Computed values

| Compound | Symmetry | Case | Method | Remark | Result |
|---|---|---|---|---|---|
| gaseous SnH2(OMe2) | - | name: (dimethyl ether)dihydridotin | binary-encounter-Bethe (BEB) theory on Hartree-Fock orbitals with an ωB97M-V threshold | not checked against measurements | peak total electron-impact ionisation cross-section 12.4 Å²; incident electron energy at maximum ionization cross section 64 eV |
| zinc-blende GeSi | F-43m | Ta on Ge's site, with the pure elements as reservoirs | rev-vdW-DF2 with HSE06 band edges | not checked against measurements | defect formation energy at mid-gap 3.44 eV; defect charge state q (E_F at midgap) 0.00 e |
| amorphous SiO₂ slab terminated with OH at an areal density of 4.1 nm⁻² | - | etch step (*O)SiF3 + CH3F(g) → *OCH3 + SiF4(g) (CH3F breaking the last Si-O back bond; once the site has reacted with 2 HF), four-coordinate Si site, Si-F = 1.56/1.57/1.57 Å and Si-O = 1.60 Å in the initial state, 1.60 Å bond dissociates, 1.45 nm² periodic cell | r2SCAN+rVV10 | one patch of a glass that a learned potential made; one site of one small amorphous model; the surface is metastable, as it has a lower form | energy of the highest occupied state of the initial slab, referenced to vacuum -8.19 eV; slab LUMO energy vs. vacuum before the reaction step -1.76 eV; dipole change Δμ per cell along the outward surface normal (TS minus starting surface) -0.17 e Å |
| amorphous indium-zinc oxide (1:1 In:Zn) | - | Zn atom (neighbours O at 1.82, 1.85 and 1.91 Å; nearest metal Zn at 2.94 Å; 3.29 Å from the defect) at an O vacancy (charge +2; the missing O was bonded to 3 In and 1 Zn; nearest metals Zn at 2.1 Å, In at 2.4 Å, In at 2.6 Å, In at 2.7 Å and Zn at 2.8 Å) | LAK ΔSCF on r2SCAN geometries | not checked against measurements; a learned potential made the glass; without the cell's charged background, about 0.2 eV higher per unit of positive charge | Zn 2p core-level shift (CLS) from the mean Zn binding energy in the pristine film 0.41 eV |
| 4H-SiC | P6₃mc | substitutional strontium on the silicon site, 1×10²⁰ cm⁻³ defects of charge -2 on quasi-cubic Si sites of the 4H lattice, at 300 K within the RTA, ignoring scattering by free carriers | r2SCAN + T-matrix and Boltzmann transport | this method missed its lab check on dopants that give free carriers; the defect's scattering is probably a little low; may not be converged in the phonon mesh | phonon frequency at 50% cumulative lattice thermal conductivity 2.6 THz; phonon mean free path Λ corresponding to a normalized cumulative thermal conductivity of 50% 250 nm |
| gas-phase reaction ZrCp2(OiPr)2 → ZrCp2(OH)(OiPr) + propene | - | - | r2SCAN-D4//PBE0-D3(BJ) | not checked against measurements | 298 K reaction enthalpy 75.9 kJ mol⁻¹ |
| zinc-blende GaAs | F-43m | interstitial Fe, charge +1, 3 unpaired electrons | PBEsol (partly with r2SCAN force constants) + T-matrix | not checked against measurements; the defect's scattering is probably a little low; a weak resonance can come from the cell's size; leaves out scattering by the defect's spin or reorientation; rough, as an atom is too loosely held to be harmonic; sensitive to a small gap between the defect's levels | ν_res for phonon scattering 0.81 THz |
| cristobalite-like GeSe₂ | I4̄2d | substitutional chromium on the germanium site | hybrid DFT (HSE06) | less sure for a partly filled d or f shell; a charge may not be stable; the host's gap may be too narrow; this method missed its lab check | (0/+) CTL above the VBM 0.03 eV; (0/+) CTL below the CBM 2.45 eV |
| hydroxylated wurtzite ZnO(0001) with 5.6 bridging OH/nm² | - | reaction OH* + CF3COOH → O2CCF3* + H2O (surface group's replacement), 1.08 nm² surface cell | HSE06-D3(BJ)//r2SCAN+rVV10 | not checked against measurements; the polar slab has an unscreened field; the product isn't quite the equation's | reaction energy ΔE, separated reactants → separated products -1.25 eV; reaction energy ΔE, separated reactants → adsorbed products (before desorption) -2.22 eV; E_des of the gaseous product 0.97 eV |
| gas-phase reaction HfF4 → HfF3 + F | - | - | PBE0-D3(BJ) | - | Hf-F bond length to the leaving ligand in the reactant 1.887 Å; sum of Wiberg-Mayer bond orders to the leaving ligand 0.84; relaxed force constant of the bond that breaks 435 N/m; Bader charge of the leaving ligand in the reactant -0.70 e; electronic dissociation energy to unrelaxed fragments 673 kJ mol⁻¹ |
| gas-phase dissociative electron attachment e⁻ + Si(OtBu)2 → Si(OtBu)⁻ + OtBu | - | - | r2SCAN-D4//ωB97X-D3(BJ) | not checked against measurements | 0 K thermochemical limit for the reaction 3.96 eV |
| amorphous indium-zinc oxide (2:1 In:Zn) | - | O atom (bonded to 2 In and 1 Zn at 1.93 to 2.24 Å), sample 2, generated by quenching, no defect introduced | HSE06 on r2SCAN geometries | such values missed their lab check; a learned potential made the glass | NQCC C_Q for ¹⁷O 5.58 MHz |